SnPt2S6 (space group #12), ultrathin sheet, layer number N = 1
functional: r2SCAN+rVV10
CBM depth below vacuum: 4.7 eV

aluminium (Al), (111)-oriented surface, thickness t = 18.7 Å
functional: DFT-r2SCAN
average DOS within approximately ±0.2 eV of the Fermi level: 0.374 states/eV per atom

Ta3W2C5 (space group #71)
functional: revPBE
average volume per atom: 11 Å³ per atom

yttrium monoaluminate (YAlO3) (space group #62), (100)-oriented surface, thickness t = 10.7 Å
functional: DFT-PBEsol
CBM depth below vacuum: 2.8 eV

c-indium sesquioxide, neutral In vacancy (site 2 of 2), 40-site supercell
functional: DFT-PBE
net magnetic moment of the simulation cell (spin only): 2.997 μB
largest on-site spin moment: 0.265 μB

Sn3Si (space group P-4m2), neutral Si-on-Sn antisite (next to 4 Sn), 32-atom cell, Sn-rich
functional: DFT-PBE
remark: doubtful
E_form: -0.2 eV

RuCoNi (space group P3m1), (11-20) surface, 6.4 Å film
functional: DFT-PBEsol
E_vac − E_F: 4.6 eV

CsTlSnCl6 (space group F-43m)
functional: DFT-r2SCAN
remark: doubtful: it includes the strain energy of another functional's geometry
ΔH_mix relative to Tl2SnCl6 (Fm-3m) and Cs2SnCl6 (Fm-3m): 6.024 meV atom⁻¹

zinc-blende InSb (space group F-43m), (110) surface, 13.9 Å film
functional: revTPSS
CBM depth below vacuum: 3.9 eV
measured: electron affinity 4.59 eV (single crystal, (110) face, photoelectric threshold minus gap)

TaMoS2Te2 (space group #8), ultrathin sheet, layer number N = 1
functional: PBE+D3(BJ)
cleavage energy E_cl: 0.6 J/m2

In2Ga2PSb3 (space group #8)
functional: DFT-PBEsol
calculated band gap: 0.0 eV

ZrTi4N5 (space group #12), Mo incorporated on the Ti sublattice (site 2 of 2), site fraction 1/12
functional: DFT-r2SCAN
average DOS within approximately ±0.4 eV of the Fermi level: 0.391 states/eV per atom

IrO2 (space group P42/mnm)
functional: DFT-PBE
average DOS within approximately ±0.2 eV of the Fermi level: 0.487 states/eV per atom

Ba3GaN3 (space group #176), (0001)-oriented surface, thickness t = 8.5 Å
functional: LAK
CBM depth below vacuum: 2.2 eV

aluminium nitride (AlN), (10-10)-oriented surface, thickness t = 8.1 Å
functional: DFT-PBE
calculated band gap: 2.5 eV
measured: bulk AlN (hexagonal, P63mc): band gap 6.28 eV (0 K)

Ti2MoN3 (space group Immm)
functional: DFT-PBEsol
lattice constant a: 2.961 Å
unit-cell edge length b: 4.228 Å
c-axis length: 9.067 Å
calculated density: 6.837 g/cm³
average distance from each atom to its closest neighbor: 2.089 Å
average bond length from Mo to its 6 closest atoms: 2.153 Å

SiGe7 (space group #215)
functional: DFT-r2SCAN
calculated density: 4.943 g/cm³
average distance from each atom to its closest neighbor: 2.433 Å
lattice constant a: 5.649 Å
average bond length from Si to its 4 closest atoms: 2.420 Å
average bond length from Ge to its 4 closest atoms: 2.450 Å

SnGe4C (space group P3m1), (11-20) surface, 7.7 Å film
functional: DFT-PBEsol
average DOS within approximately ±0.2 eV of the Fermi level: 0.332 states/eV per atom

Ruddlesden-Popper Ba2ZrO4 (space group #139), Hf incorporated on the Zr sublattice, site fraction 1/5
functional: DFT-PBEsol
lattice constant a: 4.173 Å
c-axis length: 13.44 Å
avg. dopant–NN distance (6 neighbors): 2.079 Å
change in cell volume per atom: -0.339 %

zirconium titanate (ZrTiO4) (space group #119), (100)-oriented surface, thickness t = 5.8 Å
functional: rigid-ion Morse (force field)
surface energy σ: 1.7 J/m2

MoSiC2 (space group #160), N incorporated on the C sublattice (3-fold site), site fraction 1/14
functional: DFT-PBEsol
remark: doubtful: the average over energy may be far from the value at the Fermi level itself, and can even change the other way
average DOS within approximately ±0.4 eV of the Fermi level: 0.517 states/eV per atom

TiTaAl2 (space group #47), (110)-oriented surface, thickness t = 6.9 Å
functional: DFT-r2SCAN
average DOS within approximately ±0.2 eV of the Fermi level: 0.949 states/eV per atom

Cd3SSe2 (space group #71), (001)-oriented surface, thickness t = 17.7 Å
functional: DFT-HSE06
CBM depth below vacuum: 5.2 eV

InScGaAlO6 (space group R3)
functional: DFT-PBE
remark: doubtful
directionally averaged hole effective mass (harmonic mean): 3.416 m0

tungsten silicide (WSi2), film, in (110) orientation,, approximately 11 Å thick, with Nb on the outermost W sites
functional: DFT-PBE
E_vac − E_F: 3.8 eV

KSbSe2 (space group #13), (001)-oriented surface, thickness t = 18.8 Å
functional: HSE06@PBE
ionisation energy: 5.3 eV

gold (Au), (110)-oriented surface, thickness t = 4.3 Å
functional: DFT-PBEsol
surface energy σ: 1.3 J/m2
measured: Au (Fm-3m): mean surface energy 1.37 J/m² (in ultra high vacuum or helium)

Ti2TaWN4 (space group #156)
functional: WC
average DOS within approximately ±0.4 eV of the Fermi level: 0.401 states/eV per atom

GaAlTe2 (space group #156), ultrathin sheet, 2L
functional: PET-MAD-S 1.6+D3(BJ) (machine-learned potential)
cleavage energy E_cl: 0.3 J/m2

HfPtSi (space group #62), (010)-oriented surface, thickness t = 3.9 Å
functional: DFT-PBE
remark: doubtful: it includes the strain energy of another functional's geometry
surface energy σ: 2.0 J/m2

yttrium orthotantalate (YTaO4) (space group #4)
functional: MACE-MPA-0+D3(BJ) (machine-learned potential)
minimum optical phonon frequency ω_min at the Γ point (imaginary modes negative): 99.48 cm-1

Si3C2Ge (space group #119), (100)-oriented surface, thickness t = 6.5 Å
functional: DFT-PBEsol
average distance from each atom to its closest neighbor: 1.940 Å
z_max − z_min of the slab's atomic positions: 5.657 Å
minimum interatomic distance: 1.820 Å